First-principles data

r2SCAN molecular dynamics gives the recoil ejection of Hf from the surface of amorphous HfO$_2$ (6.7 OH per nm²) after substitution of Br for OH at 3.3 per nm² (kick along the outward normal to the Hf atom, which has 5 Hf-O and 2 Hf-Br bonds to the surface and lies 3.55 Å below the highest atom, 1.19 nm² cell at 0 K, one trajectory after a recoil of 22.43 eV) (remark: may be off, as the trajectory didn't conserve energy well; a learned potential made the glass) a gain in potential energy (at 98.22 fs) of 13.29 eV, a gain in potential energy (at 122.08 fs) of 12.35 eV, a gain in potential energy (at 154.51 fs) of 14.37 eV, a gain in potential energy (at 201.05 fs) of 14.25 eV, a gain in potential energy (at 253.46 fs) of 14.79 eV and a gain in potential energy (at 296.09 fs) of 15.01 eV.